First-principles data

Li2OsTaO6 (Pc) | DFT (r2SCAN) | largest site-resolved magnetic moment: 1.12 μ_B | magnetic polarization J: 0.00 T | energy advantage of parallel spin alignment over the best alternative arrangement: -266 meV per magnetic atom
Fe2HfN2 (P-3m1) | DFT (r2SCAN) | largest site-resolved magnetic moment: 3.07 μ_B | magnetic polarization J: 0.00 T | magnitude of the spin polarization at the Fermi level: 0.0 % | energy advantage of parallel spin alignment over the best alternative arrangement: -14.1 meV per magnetic atom
C14 TaMn2 | DFT (r2SCAN) | largest site-resolved magnetic moment: 2.76 μ_B | magnetic polarization J: 0.00 T | magnitude of the spin polarization at the Fermi level: 0.0 % | energy advantage of parallel spin alignment over the best alternative arrangement: -90 meV per magnetic atom
TcCl4 (I4/mmm) | r2SCAN+rVV10 | largest site-resolved magnetic moment: 2.01 μ_B | magnetic polarization J: 0.30 T | magnitude of the spin polarization at the Fermi level: 96 % | energy advantage of parallel spin alignment over the best alternative arrangement: 13 meV per magnetic atom